At the r2SCAN level, a (1 0 1)-oriented surface of Pd<sub>8</sub>P in Pnma shows a surface energy of 1.48 J/m2.